DFT results

Y5AsTe5 (space group C2/m) was studied in r²SCAN+rVV10, where its ħω_p equals 3.23 eV, its √⟨v_F²⟩ equals 6.06 ×10⁵ m/s, its figure of merit ρ0λ equals 29.6 ×10⁻¹⁶ Ω m², its ωp,min equals 2.81 eV, its plasma frequency along the direction where it is highest equals 3.61 eV and its ρλ product along the best axis equals 25.2 ×10⁻¹⁶ Ω m². AuLaSi (space group Immm) was studied in DFT-r2SCAN, where its ħω_p equals 2.41 eV, its √⟨v_F²⟩ equals 4.26 ×10⁵ m/s, its figure of merit ρ0λ equals 40.8 ×10⁻¹⁶ Ω m², its ωp,min equals 2.36 eV, its plasma frequency along the direction where it is highest equals 2.48 eV and its ρλ product along the best axis equals 34.5 ×10⁻¹⁶ Ω m². Y4SiAsTe2 (space group P2/m) was studied in r²SCAN+rVV10, where its ħω_p equals 3.47 eV, its √⟨v_F²⟩ equals 6.81 ×10⁵ m/s, its figure of merit ρ0λ equals 28.3 ×10⁻¹⁶ Ω m², its ωp,min equals 3.07 eV, its plasma frequency along the direction where it is highest equals 3.69 eV and its ρλ product along the best axis equals 26.0 ×10⁻¹⁶ Ω m². CuZnGa3 (space group C2/m) was studied in DFT-r2SCAN, where its ħω_p equals 8.22 eV, its √⟨v_F²⟩ equals 11.7 ×10⁵ m/s, its figure of merit ρ0λ equals 8.88 ×10⁻¹⁶ Ω m², its ωp,min equals 7.25 eV, its plasma frequency along the direction where it is highest equals 8.72 eV and its ρλ product along the best axis equals 7.77 ×10⁻¹⁶ Ω m². Cu2RhZr3 (space group Cmmm) was studied in DFT-r2SCAN, where its ħω_p equals 4.19 eV, its √⟨v_F²⟩ equals 3.57 ×10⁵ m/s, its figure of merit ρ0λ equals 11.1 ×10⁻¹⁶ Ω m², its ωp,min equals 3.33 eV, its plasma frequency along the direction where it is highest equals 4.64 eV and its ρλ product along the best axis equals 9.09 ×10⁻¹⁶ Ω m². ScTaFe2 (space group Fm-3m) was studied in DFT-r2SCAN, where its ħω_p equals 3.47 eV, its √⟨v_F²⟩ equals 4.26 ×10⁵ m/s and its figure of merit ρ0λ equals 18.7 ×10⁻¹⁶ Ω m². Within DFT-r2SCAN, Ba2MgIn4Al3 (space group P-4m2) is found to have a ħω_p of 3.49 eV, a √⟨v_F²⟩ of 7.44 ×10⁵ m/s, a figure of merit ρ0λ of 32.0 ×10⁻¹⁶ Ω m², an ωp,min of 1.79 eV, a plasma frequency along the direction where it is highest of 4.08 eV and a ρλ product along the best axis of 24.2 ×10⁻¹⁶ Ω m². Within DFT-r2SCAN, ZnCu2Sr (space group R-3m) is found to have a ħω_p of 6.10 eV, a √⟨v_F²⟩ of 8.18 ×10⁵ m/s, a figure of merit ρ0λ of 11.8 ×10⁻¹⁶ Ω m², an ωp,min of 3.40 eV, a plasma frequency along the direction where it is highest of 7.07 eV and a ρλ product along the best axis of 9.21 ×10⁻¹⁶ Ω m². Within DFT-r2SCAN, La6AgAu (space group I4/mmm) is found to have a ħω_p of 2.81 eV, a √⟨v_F²⟩ of 3.27 ×10⁵ m/s, a figure of merit ρ0λ of 22.4 ×10⁻¹⁶ Ω m², an ωp,min of 1.10 eV, a plasma frequency along the direction where it is highest of 3.35 eV and a ρλ product along the best axis of 16.1 ×10⁻¹⁶ Ω m². HfInSe2 (space group R3m) was studied in r²SCAN+rVV10, where its ħω_p equals 3.61 eV, its √⟨v_F²⟩ equals 5.46 ×10⁵ m/s, its figure of merit ρ0λ equals 21.9 ×10⁻¹⁶ Ω m², its ωp,min equals 1.79 eV, its plasma frequency along the direction where it is highest equals 4.23 eV and its ρλ product along the best axis equals 16.1 ×10⁻¹⁶ Ω m². Within DFT-r2SCAN, CuPt3Si5 (space group C2/c) is found to have a ħω_p of 4.62 eV, a √⟨v_F²⟩ of 6.97 ×10⁵ m/s, a figure of merit ρ0λ of 17.4 ×10⁻¹⁶ Ω m², an ωp,min of 4.36 eV, a plasma frequency along the direction where it is highest of 4.88 eV and a ρλ product along the best axis of 16.4 ×10⁻¹⁶ Ω m². Within DFT-r2SCAN, CuIrNiSr (space group R3m) is found to have a ħω_p of 3.15 eV, a √⟨v_F²⟩ of 4.06 ×10⁵ m/s, a figure of merit ρ0λ of 22.4 ×10⁻¹⁶ Ω m², an ωp,min of 1.76 eV, a plasma frequency along the direction where it is highest of 3.65 eV and a ρλ product along the best axis of 16.3 ×10⁻¹⁶ Ω m². Within DFT-r2SCAN, Ir2ZrIn (space group I4/mmm) is found to have a ħω_p of 5.22 eV, a √⟨v_F²⟩ of 8.73 ×10⁵ m/s, a figure of merit ρ0λ of 16.0 ×10⁻¹⁶ Ω m², an ωp,min of 2.26 eV, a plasma frequency along the direction where it is highest of 8.45 eV and a ρλ product along the best axis of 6.22 ×10⁻¹⁶ Ω m². Within DFT-r2SCAN, In2Cu5Mg (space group P4/mmm) is found to have a ħω_p of 7.94 eV, a √⟨v_F²⟩ of 12.3 ×10⁵ m/s, a figure of merit ρ0λ of 9.76 ×10⁻¹⁶ Ω m², an ωp,min of 7.52 eV, a plasma frequency along the direction where it is highest of 8.14 eV and a ρλ product along the best axis of 9.31 ×10⁻¹⁶ Ω m². SnSc6P2S3 (space group C2/m) was studied in DFT-r2SCAN, where its ħω_p equals 3.49 eV, its √⟨v_F²⟩ equals 5.19 ×10⁵ m/s, its figure of merit ρ0λ equals 22.6 ×10⁻¹⁶ Ω m², its ωp,min equals 3.00 eV, its plasma frequency along the direction where it is highest equals 3.87 eV and its ρλ product along the best axis equals 20.5 ×10⁻¹⁶ Ω m². Within DFT-r2SCAN, Pd5Zr2Hf (space group Pbam) is found to have a ħω_p of 3.05 eV, a √⟨v_F²⟩ of 3.16 ×10⁵ m/s, a figure of merit ρ0λ of 17.9 ×10⁻¹⁶ Ω m², an ωp,min of 2.75 eV, a plasma frequency along the direction where it is highest of 3.20 eV and a ρλ product along the best axis of 15.6 ×10⁻¹⁶ Ω m². FeMn2F8 (space group I-42m) was studied in r²SCAN+U, where its ħω_p equals 1.37 eV, its √⟨v_F²⟩ equals 2.34 ×10⁵ m/s, its figure of merit ρ0λ equals 62.3 ×10⁻¹⁶ Ω m², its ωp,min equals 0.17 eV, its plasma frequency along the direction where it is highest equals 1.67 eV and its ρλ product along the best axis equals 41.8 ×10⁻¹⁶ Ω m². Within DFT-r2SCAN, Sn6NiY2 (space group Cmmm) is found to have a ħω_p of 4.44 eV, a √⟨v_F²⟩ of 7.72 ×10⁵ m/s, a figure of merit ρ0λ of 20.4 ×10⁻¹⁶ Ω m², an ωp,min of 2.43 eV, a plasma frequency along the direction where it is highest of 5.43 eV and a ρλ product along the best axis of 13.7 ×10⁻¹⁶ Ω m². Within r²SCAN+rVV10, ZnCuIr2Ba4 (space group P-6m2) is found to have a ħω_p of 2.17 eV, a √⟨v_F²⟩ of 3.01 ×10⁵ m/s, a figure of merit ρ0λ of 33.6 ×10⁻¹⁶ Ω m², an ωp,min of 1.97 eV, a plasma frequency along the direction where it is highest of 2.27 eV and a ρλ product along the best axis of 31.5 ×10⁻¹⁶ Ω m². Bi8Pd4Ca3 (space group Pbam) was studied in r²SCAN+rVV10, where its ħω_p equals 3.30 eV, its √⟨v_F²⟩ equals 5.45 ×10⁵ m/s, its figure of merit ρ0λ equals 26.4 ×10⁻¹⁶ Ω m², its ωp,min equals 2.46 eV, its plasma frequency along the direction where it is highest equals 4.24 eV and its ρλ product along the best axis equals 17.6 ×10⁻¹⁶ Ω m². Within DFT-r2SCAN, Rh4Ni3Cr (space group Pmma) is found to have a ħω_p of 4.36 eV, a √⟨v_F²⟩ of 2.76 ×10⁵ m/s, a figure of merit ρ0λ of 8.34 ×10⁻¹⁶ Ω m², an ωp,min of 4.00 eV, a plasma frequency along the direction where it is highest of 4.87 eV and a ρλ product along the best axis of 6.73 ×10⁻¹⁶ Ω m². Within DFT-r2SCAN, Al3TiSc4 (space group P4/mmm) is found to have a ħω_p of 2.82 eV, a √⟨v_F²⟩ of 3.68 ×10⁵ m/s, a figure of merit ρ0λ of 24.2 ×10⁻¹⁶ Ω m² and a degree of transport spin polarisation of -13 %. Within DFT-r2SCAN, GaAu14Cu (space group Amm2) is found to have a ħω_p of 6.38 eV, a √⟨v_F²⟩ of 9.64 ×10⁵ m/s, a figure of merit ρ0λ of 12.4 ×10⁻¹⁶ Ω m², an ωp,min of 6.15 eV, a plasma frequency along the direction where it is highest of 6.78 eV and a ρλ product along the best axis of 11.3 ×10⁻¹⁶ Ω m². Within DFT-r2SCAN, Sn2RhY (space group Cmcm) is found to have a ħω_p of 3.63 eV, a √⟨v_F²⟩ of 5.44 ×10⁵ m/s, a figure of merit ρ0λ of 22.0 ×10⁻¹⁶ Ω m², an ωp,min of 3.26 eV, a plasma frequency along the direction where it is highest of 3.81 eV and a ρλ product along the best axis of 20.9 ×10⁻¹⁶ Ω m².